First-principles data

r2SCAN on r2SCAN+rVV10 geometries predicts that a C atom (in C4F3; bonded to 2 C, and to N of the surface) of reacted hexafluorobutadiene (split into 3 × F (on Al) and C4F3 (on Al and N)) on clean AlN(10-10) surface (coverage 1.08 per nm²) (remark: other products may be lower; less sure, as electrons probably drifted into a level that the hole pulls down) has a Bader charge on C in the core-hole state, including the charge of the hole of -0.50 e and an extra electrons in the adsorbate's Bader volumes with the core hole relative to the ground state (overestimate of charge transfer) of 1.23.
HSE gives interstitial Ru in Bi3SbTe6 (R-3m) (an ordered alloy) (remark: a lower state may be missing; spin-orbit coupling matters here, and is left out; less sure for a partly filled d or f shell; a charge may not be stable; this method missed its lab check) a (2+/+) level relative to the valence band maximum of 0.43 eV, a (2+/+) level's depth below the conduction band minimum of 0.29 eV, a (+/0) level relative to the valence band maximum of 0.45 eV and a (+/0) level's depth below the conduction band minimum of 0.26 eV.